| crystal | symmetry | case | theory | remark | result |
|---|---|---|---|---|---|
| amorphous HfO<sub>2</sub> surface bearing 6.7 OH groups per nm² | - | reaction [C2H5S]* + HfCp(NMe2)3 → NMe2* + [C2H5S]Hf(C5H5)(NMe2)2 (HfCp(NMe2)3 = (cyclopentadienyl)tris(dimethylamido)hafnium) at a full inhibitor layer of ethanethiol (bound by EtSH + OH* → C2H5S* + H2O; 3.3 per nm²), less one molecule per cell,, 1.19 nm² cell, gas at 10 Pa | transition-state theory on r²SCAN+rVV10 | not checked against measurements; a lower path may exist; from a constrained structure, not a true saddle; one patch of a glass that a learned potential made; the products lie above the transition state; with estimated vibrations | activation energy of the reaction from the adsorbed state, from the local Arrhenius slope at 250 °C 0.99 eV; log10 of the pre-exponential factor for the reaction from the adsorbed state in s⁻¹ at 250 °C 8.1; lg(k/s⁻¹) for the reaction starting from the adsorbed state, 250 °C -1.5; decadic logarithm of the reverse reaction rate constant, k in s⁻¹, at 250 °C 5.8; log10 of the reactive sticking probability at 250 °C -10.0 |
| gas-phase reaction Ba(OtBu)2 → Ba(OtBu) + OtBu | - | - | PBE0-D3(BJ) | - | Ba-O internuclear distance to the outgoing ligand in the undissociated reactant 2.252 Å; total Wiberg-Mayer bond order to the dissociating ligand 0.34; relaxed force constant of the breaking bond 175 N/m; Bader charge of the leaving ligand in the reactant -0.79 e; electronic dissociation energy to unrelaxed fragments 389 kJ/mol |
| amorphous SiO<sub>2</sub> slab bearing 4.1 OH per square nanometer of surface | - | band of the bend of OH bonded to Si (mixed with the Si-O stretch of OH bonded to Si; the 3rd highest in wavenumber of 3 such; 2 modes per cell) at the reacting site after the step O-H* + SiMe3Cl → O-SiMe3* + HCl, 1.5 nm² cell | GGA-PBEsol | such values missed their lab check in r2SCAN+rVV10; one small patch, and a learned potential made the glass; the product may have lower forms | harmonic freq. (intensity-weighted avg.) 911 cm-1 |
| α-Si3N4 | P31c | Fe on Si's site, on the 6c site with 4 N neighbours at a mean 1.74 Å | DD-RSH-CAM | this method missed its lab check on levels | PL FWHM (300 K, hole capture, initial charge -2) 0.67 eV |
| single Cu atom adsorbed on Pd(110) | - | - | transition-state theory on r²SCAN+rVV10 with PBEsol's prefactor | this method missed its lab check on barriers; the slab's magnetism may be an artefact | jump rate per path in the next-easiest direction after the easiest at 25 °C 2.1e-11 s⁻¹; jump rate per path in the next-easiest direction after the easiest at 100 °C 9.8e-07 s⁻¹; jump rate per path in the next-easiest direction after the easiest at 250 °C 0.21 s⁻¹; jump rate per path in the next-easiest direction after the easiest at 400 °C 180 s⁻¹ |
| single gas-phase pair of neutral H and Zn atoms | - | lowest electronic state found, relative to the separate atoms | scalar-relativistic MP2 | not checked against measurements | interaction energy at a separation of 0.05 Å 5921.0 eV; interaction energy at a separation of 0.07 Å 3725.7 eV; interaction energy at a separation of 0.1 Å 2194.0 eV; interaction energy at a separation of 0.125 Å 1540.5 eV; interaction energy at a separation of 0.15 Å 1132.9 eV; interaction energy at a separation of 0.2 Å 660.6 eV |
| tetragonal P42/nmc ZrO<sub>2</sub> with V substituting 12.5% of the cation sites and N substituting 6.25% of the anion sites | - | stress-free, one quasi-random Zr28V4O60N4 cell | r²SCAN+rVV10 | not checked against measurements; the tetragonal cell is distorted, and is tetragonal only on average | K<sub>VRH</sub> 180 GPa; Hill-averaged shear modulus 56 GPa |
| Si(100)-(2×1), with one NH2 and one H on each dimer, and every NH2 on the same side of the row | - | C atom (in C5H8O2; bonded to H and 2 C) of reacted acetylacetone (enol) (inserted into a surface Si-Si bond), coverage 0.85 per nm² | r²SCAN on r²SCAN+rVV10 geometries | other products may be lower | ground-state QTAIM charge of C 0.12 e; Bader atomic charge q(C) in the core-hole final state, hole charge counted -1.25 e; Bader electrons gained by the adsorbate upon core-hole creation (overestimates the charge transfer) 0.21 |
| ZnO | - | K hopping between interstitial positions, path: the lowest for long-range travel within one plane, charge +1 | HSE06 hybrid DFT | a rival form or path lies close; not checked against measurements | pressure derivative of the migration barrier, dE_m/dP 4.7 Å³; ∂E<sub>m</sub>/∂ε<sub>biax</sub> in the (001) plane, tensile strain positive -97 meV/%; (∂E<sub>m</sub>/∂ε)_min over orientations, uniaxial stress along [100], tension positive -30 meV/%; upper limit over orientations of the slope of hopping barrier versus tensile strain, uniaxial loading along [100] -22 meV/% |
| amorphous InGaZnO4 (cooled at 3 K/ps) | - | O atom (neighbours Ga at 1.81 Å (which has 4 O), Zn at 1.97 Å (5 O), In at 2.05 Å (4 O); 3.57 Å from the defect) at an O vacancy holding one H (charge 0; as H on metal; the missing O was bonded to 2 In, 1 Ga and 1 Zn; nearest metals In at 1.6 Å, Ga at 2.3 Å, Zn at 2.3 Å, In at 2.4 Å and Ga at 3.4 Å) | r2SCAN meta-GGA | not checked against measurements; a learned potential made the glass; it may ionize in a larger cell; this form is never the stable one in HSE06 | oxygen-17 isotropic hyperfine coupling (HFC) -53.1 MHz; ¹⁷O hyperfine coupling A<sub>xx</sub> (smallest-magnitude principal value) -41.4 MHz; principal value of A(¹⁷O) with the second-largest magnitude -41.7 MHz; ¹⁷O hyperfine coupling A<sub>zz</sub> (largest-magnitude principal value) -76.0 MHz |
| single gas-phase pair of neutral F and Re atoms | - | lowest electronic state found, classical scattering by the repulsive part of the potential, by centre-of-mass energy | scalar-relativistic Hartree-Fock | not checked against measurements | momentum-transport cross section for collisions at 100 eV 2.98 Å²; momentum-transport cross section for collisions at 300 eV 1.83 Å²; momentum-transport cross section for collisions at 1000 eV 0.981 Å²; momentum-transport cross section for collisions at 3000 eV 0.485 Å² |
| corundum (Al<sub>2</sub>O<sub>3</sub>) | - | point defect Mo<sub>Al</sub>, neutral, 3 unpaired electrons, 1e20 defects/cm³ | r²SCAN + T-matrix and Boltzmann transport | this method missed its lab check; leaves out scattering by the defect's spin or reorientation | lattice thermal conductivity perpendicular to the c axis at 300 K 30.3 W m-1 K-1; κ<sub>L</sub> ∥ c at 300 K 30.9 W m-1 K-1 |
| Mo(110) slab with a p(2×1) array of O adatoms in threefold-coordinated hollows (½ monolayer) | - | Cl atom (bonded to Al, and to 2 Mo of the surface) of intact adsorbed AlMe2Cl, coverage 0.89 per nm² | r²SCAN+rVV10 | at best metastable, as a reacted form is lower | d(Cl–Al) 2.43 Å; smallest r(Cl–Mo) to a substrate atom 2.61 Å; longest Cl–Mo bond length to the surface 2.64 Å; z coordinate relative to the highest non-hydrogen atom of the slab without adsorbate 1.2 Å |
| OsScB<sub>2</sub> | Pnma | r2SCAN structure, axes b < a < c | r²SCAN with spin–orbit coupling | - | ballistic conductance per unit area across the (111) plane 0.189 ×10¹⁵ S/m² |
| CHCF<sub>2</sub>(ads) on Ir(111) | - | - | r²SCAN+rVV10//rev-vdW-DF2 | the same calculation in rev-vdW-DF2 missed its lab check | ΔE<sub>f</sub> (vs. CH<sub>4</sub>(g), HF(g), H<sub>2</sub>(g)) 2.73 eV |
| adsorbate-free cubic-phase TaN(100) with structural distortion | - | C atom (bonded to 2 H, C and S) of intact adsorbed EtSH, coverage 0.65 per nm² | r²SCAN ΔSCF on r²SCAN+rVV10 geometries | not checked against measurements; the thin slab distorts; the surface is metastable, as it has a lower form; the slab is probably too thin, so it may be 0.4 eV off | core-level C 1s binding-energy shift (relative to C bonded to 2 H, C and S in gaseous EtSH, after adding the adsorbate-free surface's work function) -1.95 eV; initial-state part of the C 1s shift (relative to C bonded to 2 H, C and S in gaseous EtSH, after adding the adsorbate-free surface's work function) 0.82 eV; final-state (screening) part of the C 1s shift (relative to C bonded to 2 H, C and S in gaseous EtSH, after adding the adsorbate-free surface's work function) -2.77 eV |